{"compound": "interstitial In near the interface of amorphous HfO2 on amorphous In3GaZn2O8", "system": "0.7 Å into the amorphous In3GaZn2O8 from interface 1, bonded to 5 O at charge +3, bonded to 1 Hf + 3 O + 1 Zn at charge +1", "method": "TASK", "remark": "one site in one model; shallow levels aren't counted", "energetically favored charge state with the Fermi level at the top of the valence band of amorphous In3GaZn2O8 [e]": 3, "thermodynamically stable charge state for E_F at the a-In3GaZn2O8 CBM [e]": 1}